We ran HISS on C14H4S12 (P-1) (at 4 GPa) and found that its computed E_g^dir is 1.951 eV. We ran rev-vdW-DF2 on trigonal Hf2WS2Se4 (P3m1) (+2.4% uniaxial strain parallel to [1-100]) and found that its average volume per atom is 23.3 Å³ per atom. When tetragonal Sn3SeTe2 (I4/mmm) (+1.5% uniaxial strain parallel to [001]) is calculated with PBEsol, the average volume per atom is 29.9 Å³ per atom. We ran HSE06 on orthorhombic Rb2MnBr4 (Fmmm) (+1% uniaxial strain parallel to [001]) and found that its computed E_gap is 4.49 eV.